First-principles data

| Formula | System | Theory | Remark | Result |
|---|---|---|---|---|
| the aqueous equilibrium [Hg(NO3)(H2O)5]⁺ ⇌ [Hg(NO3)(OH)(H2O)2] + 2 H2O + H⁺ | ligand, in any protonation state: nitrate | PBE0-D3(BJ)/SMD//B3LYP-D4 with no outer waters and a literature proton hydration energy | the same calculation in ωB97M-V/SMD missed its lab check; the method's mean absolute error on like measurements is 4.1 log units | −log Ka at 25 °C -1.7 |
| dissociation equilibrium [Zr(C2H5NO2)(OH)2(H2O)4]²⁺ ⇄ H⁺ + [Zr(C2H4NO2)(OH)2(H2O)3]⁺ + H2O in aqueous medium | ligand, in any protonation state: glycinate | ωB97M-V/SMD//B3LYP-D4 with 12 explicit outer waters | this method missed its lab check; the method's mean absolute error on like measurements is 1.6 log units | −log Ka at 25 °C -0.3; ΔG° of reaction at 25 °C -1.7 kJ mol⁻¹ |
| the aqueous equilibrium [Ga(C3H4N2)2(H2O)4]³⁺ ⇌ [Ga(C3H4N2)2(OH)(H2O)3]²⁺ + H⁺ | ligand, in any protonation state: pyrazole | r2SCAN-D4/SMD//B3LYP-D4 with 12 explicit outer waters | the same calculation in ωB97M-V/SMD missed its lab check; the method's mean absolute error on like measurements is 2.6 log units | −log Ka at 25 °C 2.1 |
| formation of [Ge(C2H4NO2)2(OH)3]⁻ from [Ge(C2H4NO2)2(OH)2] and H2O in aqueous solution with release of H⁺ | ligand, in any protonation state: glycinate | PBE0-D3(BJ)/SMD//B3LYP-D4 with 12 explicit outer waters | the same calculation in ωB97M-V/SMD missed its lab check; the method's mean absolute error on like measurements is 2.2 log units | −log Ka at 25 °C 10.2 |
| reaction [TeCl(OH)3(H2O)2](aq) ⇌ [TeOCl(OH)2(H2O)]⁻(aq) + H2O + H⁺(aq) | - | r2SCAN-D4/SMD//B3LYP-D4 with no outer waters and a literature proton hydration energy | the same calculation in ωB97M-V/SMD missed its lab check; the method's mean absolute error on like measurements is 4.0 log units | −log Ka at 25 °C 5.5 |
| reaction [Mg(C2H4NO2)(H2O)4]⁺(aq) ⇌ [Mg(C2H4NO2)(OH)(H2O)3](aq) + H⁺(aq) | ligand, in any protonation state: glycinate | ωB97M-V/SMD//B3LYP-D4 with no outer waters and a literature proton hydration energy | this method missed its lab check; the method's mean absolute error on like measurements is 4.1 log units | −log Ka at 25 °C 12.8; ΔG° of reaction at 25 °C 73.0 kJ mol⁻¹ |
| reaction [Pt(C2H3O2)(H2O)3]⁺(aq) ⇌ [Pt(C2H3O2)(OH)(H2O)2](aq) + H⁺(aq) | ligand, in any protonation state: acetate | DLPNO-CCSD(T)/CBS//B3LYP-D4 plus ωB97M-V/SMD solvation with no outer waters and a literature proton hydration energy | the same calculation in ωB97M-V/SMD missed its lab check; the method's mean absolute error on like measurements is 4.4 log units | −log Ka at 25 °C 2.6 |
| dissociation equilibrium [Sn(C2H8NO)(OH)(H2O)2]²⁺ ⇄ H⁺ + [Sn(C2H7NO)(OH)(H2O)]⁺ + H2O in aqueous medium | ligand, in any protonation state: ethanolamine | ωB97M-V/SMD//B3LYP-D4 with 12 explicit outer waters | this method missed its lab check; the method's mean absolute error on like measurements is 1.6 log units | −log Ka at 25 °C 6.4; ΔG° of reaction at 25 °C 36.7 kJ mol⁻¹ |
| the aqueous equilibrium [Ca(C3H3O4)(H2O)6]⁺ + H2O ⇌ [Ca(C3H2O4)(H2O)7] + H⁺ | ligand, in any protonation state: malonate | LC-ωPBE-D3(BJ)/SMD//B3LYP-D4 with no outer waters and a literature proton hydration energy | the same calculation in ωB97M-V/SMD missed its lab check; the method's mean absolute error on like measurements is 4.1 log units | −log Ka at 25 °C 10.0 |
| acid–base equilibrium [Ce(C3H3O4)(H2O)7]³⁺ ⇌ H⁺ + [Ce(C3H3O4)(OH)(H2O)6]²⁺ in aqueous medium | ligand, in any protonation state: malonate | r2SCAN-D4/SMD//B3LYP-D4 with no outer waters and a literature proton hydration energy | the same calculation in ωB97M-V/SMD missed its lab check; the method's mean absolute error on like measurements is 4.0 log units | −log Ka at 25 °C -5.6 |
| acid dissociation [BaF(H2O)7]⁺ ⇌ [BaF(OH)(H2O)4] + 2 H2O + H⁺ in water | - | ωB97M-V/C-PCM//B3LYP-D4 with no outer waters and a literature proton hydration energy | the same calculation in ωB97M-V/SMD missed its lab check | −log Ka at 25 °C 17.1 |
| acid–base equilibrium [Au(C3H4N2)(H2O)3]³⁺ ⇌ H⁺ + [Au(C3H4N2)(OH)(H2O)2]²⁺ in aqueous medium | ligand, in any protonation state: imidazole | ωB97M-V/SMD//B3LYP-D4 with no outer waters and a literature proton hydration energy | this method missed its lab check; the method's mean absolute error on like measurements is 4.1 log units | −log Ka at 25 °C -17.0; ΔG° of reaction at 25 °C -97.1 kJ mol⁻¹ |
| reaction [Au(HSO4)(OH)(H2O)2]⁺(aq) ⇌ [Au(SO4)(OH)(H2O)2](aq) + H⁺(aq) | ligand, in any protonation state: sulfate | DLPNO-CCSD(T)/CBS//B3LYP-D4 plus ωB97M-V/SMD solvation with no outer waters and a literature proton hydration energy | the same calculation in ωB97M-V/SMD missed its lab check; the method's mean absolute error on like measurements is 4.4 log units | −log Ka at 25 °C -9.6 |
| aqueous protolytic equilibrium [Ce(C2HO4)(H2O)7]²⁺ ⇄ [Ce(C2O4)(H2O)7]⁺ + H⁺ | ligand, in any protonation state: oxalate | r2SCAN-D4/SMD//B3LYP-D4 with 12 explicit outer waters | the same calculation in ωB97M-V/SMD missed its lab check; the method's mean absolute error on like measurements is 2.6 log units; Ce's f orbital was held fixed, which can move it by several kJ/mol | −log Ka at 25 °C -1.5 |
| aqueous reaction [Y(C2HO4)(H2O)6]2+ + H2O ⇄ [Y(C2O4)(H2O)7]+ + H+ | ligand, in any protonation state: oxalate | PBE0-D3(BJ)/SMD//B3LYP-D4 with 12 explicit outer waters | the same calculation in ωB97M-V/SMD missed its lab check; the method's mean absolute error on like measurements is 2.2 log units | −log Ka at 25 °C -0.6 |
| acid dissociation [LaCl2(H2O)7]⁺ ⇌ [LaCl2(OH)(H2O)4] + 2 H2O + H⁺ in water | - | ωB97M-V/SMD//B3LYP-D4 with 12 explicit outer waters | this method missed its lab check; the method's mean absolute error on like measurements is 1.6 log units; a species often fell apart among outer waters | −log Ka at 25 °C 10.4; ΔG° of reaction at 25 °C 59.5 kJ mol⁻¹ |
| acid–base equilibrium [Fe(C3H4N2)2(H2O)4]³⁺ ⇌ H⁺ + [Fe(C3H4N2)2(OH)(H2O)3]²⁺ in aqueous medium | ligand, in any protonation state: imidazole | ωB97M-V/C-PCM//B3LYP-D4 with no outer waters and a literature proton hydration energy | the same calculation in ωB97M-V/SMD missed its lab check | −log Ka at 25 °C -10.1 |
| acid–base equilibrium [Ti(NH3)(H2O)5]³⁺ ⇌ H⁺ + [Ti(NH3)(OH)(H2O)4]²⁺ in aqueous medium | - | LC-ωPBE-D3(BJ)/SMD//B3LYP-D4 with no outer waters and a literature proton hydration energy | the same calculation in ωB97M-V/SMD missed its lab check; the method's mean absolute error on like measurements is 4.1 log units | −log Ka at 25 °C -4.4 |
| reaction [TaOF2(OH)2(H2O)]⁻(aq) ⇌ [TaOF2(OH)3]²⁻(aq) + H⁺(aq) | - | ωB97M-V/SMD//B3LYP-D4 with 12 explicit outer waters plus a DLPNO-CCSD(T) correction found without them | the same calculation in ωB97M-V/SMD missed its lab check; the method's mean absolute error on like measurements is 1.9 log units | −log Ka at 25 °C 10.2 |
| reaction [MoOF(OH)3(H2O)]⁻(aq) ⇌ [MoOF(OH)4]²⁻(aq) + H⁺(aq) | - | ωB97M-V/SMD//B3LYP-D4 with 12 explicit outer waters | this method missed its lab check; the method's mean absolute error on like measurements is 1.6 log units | −log Ka at 25 °C 9.7; ΔG° of reaction at 25 °C 55.6 kJ mol⁻¹ |
| the aqueous equilibrium [La(HSO4)(H2O)7]²⁺ + H2O ⇌ [La(SO4)(H2O)8]⁺ + H⁺ | ligand, in any protonation state: sulfate | ωB97M-V/SMD//B3LYP-D4 with no outer waters and a literature proton hydration energy | this method missed its lab check; the method's mean absolute error on like measurements is 4.1 log units | −log Ka at 25 °C -1.7; ΔG° of reaction at 25 °C -9.7 kJ mol⁻¹ |
| aqueous protolytic equilibrium [Ca(NH2OH)(H2O)7]²⁺ ⇄ [Ca(NH2OH)(OH)(H2O)6]⁺ + H⁺ | ligand, in any protonation state: hydroxylamine | ωB97M-V/SMD//B3LYP-D4 with no outer waters and a literature proton hydration energy | this method missed its lab check; the method's mean absolute error on like measurements is 4.1 log units | −log Ka at 25 °C 9.8; ΔG° of reaction at 25 °C 56.0 kJ mol⁻¹ |
| the aqueous equilibrium [Bi(NO3)(H2O)7]²⁺ ⇌ [Bi(NO3)(OH)(H2O)5]⁺ + H2O + H⁺ | ligand, in any protonation state: nitrate | PBE0-D3(BJ)/SMD//B3LYP-D4 with 12 explicit outer waters | the same calculation in ωB97M-V/SMD missed its lab check; the method's mean absolute error on like measurements is 2.2 log units; a species often fell apart among outer waters; a species may have a lower form | −log Ka at 25 °C 2.0 |
| reaction [Ru(C3H3O4)(H2O)4]⁺(aq) ⇌ [Ru(C3H2O4)(H2O)4](aq) + H⁺(aq) | ligand, in any protonation state: malonate | ωB97M-V/C-PCM//B3LYP-D4 with no outer waters and a literature proton hydration energy | the same calculation in ωB97M-V/SMD missed its lab check | −log Ka at 25 °C -0.3 |